Computed values

Calculations on rhombohedral Y2Ti3Ni [R-3m, rhombohedral] with r²SCAN (remark: the magnetic order is undecided) yield a net magnetization of 0.3 μ_B/atom.
With r²SCAN, we obtain for orthorhombic CsNa2YBi2 [Pmc2_1, orthorhombic] a net magnetization of 0.0 μ_B/atom.
Calculations on orthorhombic SrAuSnF7 [Ima2, orthorhombic] with r²SCAN+rVV10 yield a net magnetization of 0.0 μ_B/atom.
With r²SCAN, we obtain for orthorhombic Mo16Co13Si19 [Amm2, orthorhombic] a net magnetization of 0.0 μ_B/atom.
With r²SCAN+rVV10, we obtain for Y4FeAs4O [Cm] a net magnetization of 0.0 μ_B/atom.
Calculations on orthorhombic Co2PdSb2 [Immm, orthorhombic] with r²SCAN yield a net magnetization of 0.6 μ_B/atom.
Calculations on C14 Laves phase TaFe2 with GGA-PBEsol (remark: the magnetic order is undecided) yield a net magnetization of 0.1 μ_B/atom.
With HSE, we obtain for K2CoO3 [Cmce] a net magnetization of 0.0 μ_B/atom.